We ran PET-OMat-S (machine-learned potential) on Cu2Hg2N (P4/mmm) and found that its lowest optical phonon at the zone centre (negative if imaginary) is -58.44 cm⁻¹. When In2PAs (P-4m2) (+1.6% biaxial strain in the (110) plane, other dimensions held) is calculated with PET-MAD-S 1.6+D3(BJ) (machine-learned potential), the lowest optical phonon at the zone centre (negative if imaginary) is 63.26 cm⁻¹. We ran PET-OMat-S+D3(BJ) (machine-learned potential) on ScCl3 (R-3) (+4.5% biaxial strain in the (0001) plane) and found that its lowest optical phonon at the zone centre (negative if imaginary) is 71.75 cm⁻¹. When LaYSe3 (P3m1) is calculated with MACE-MPA-0 (machine-learned potential), the lowest optical phonon at the zone centre (negative if imaginary) is 57.38 cm⁻¹. In the lab, AlLuO3 (Pnma) shows a refractive index of 1.94 (single crystal, at 365 nm, Ce-activated). When AlLuO3 (P3m1) is calculated with PBEsol, the lowest optical phonon at the zone centre (negative if imaginary) is 128.1 cm⁻¹, the mean electronic relative permittivity is 3.906, the long-wavelength refractive index (mean over directions) is 1.976 and the birefringence (extraordinary less ordinary index) is -0.079. We ran PET-MAD-S 1.6 (machine-learned potential) on CaPb2Sb2 (P-3m1) and found that its lowest optical phonon at the zone centre (negative if imaginary) is 44.12 cm⁻¹. When cubic Laves phase ZrMo2 (+1.6% biaxial strain in the (001) plane) is calculated with PET-OMat-S (machine-learned potential), the lowest optical phonon at the zone centre (negative if imaginary) is 158.2 cm⁻¹. We ran PBE on LuTaO4 (P-4m2) and found that its lowest optical phonon at the zone centre (negative if imaginary) is -159.6 cm⁻¹. We ran PET-OMAD-S (machine-learned potential) on wurtzite AlSb and found that its lowest optical phonon at the zone centre (negative if imaginary) is 47.60 cm⁻¹. When CsMoIn2F6 (Fm-3m) is calculated with MACE-MPA-0 (machine-learned potential), the lowest optical phonon at the zone centre (negative if imaginary) is -115.4 cm⁻¹. When a two-dimensional structure of GeP (+2.25% biaxial strain in its plane) is calculated with LDA, the lowest optical phonon at the zone centre (negative if imaginary) is 64.10 cm⁻¹. When cubic Cs3AlF6 (Fm-3m) (+2% uniaxial strain along [111], other dimensions held) is calculated with r²SCAN, the lowest optical phonon at the zone centre (negative if imaginary) is -33.54 cm⁻¹, the mean electronic relative permittivity is 2.186, the long-wavelength refractive index (mean over directions) is 1.479 and the birefringence (extraordinary less ordinary index) is -0.002. We ran PBEsol on HfWN2 (P-6m2) and found that its lowest optical phonon at the zone centre (negative if imaginary) is 97.42 cm⁻¹. We ran PET-OMat-S (machine-learned potential) on ScAlN2 (R-3m) (+2% biaxial strain in the (11-20) plane, other dimensions held) and found that its lowest optical phonon at the zone centre (negative if imaginary) is 173.4 cm⁻¹. When Zr2SbN2 (I4/mmm) (at 2 GPa) is calculated with PBEsol, the lowest optical phonon at the zone centre (negative if imaginary) is 53.36 cm⁻¹. We ran PBEsol on ZnO (F-43m) (-1.5% uniaxial strain along [111]) and found that its lowest optical phonon at the zone centre (negative if imaginary) is 387.9 cm⁻¹.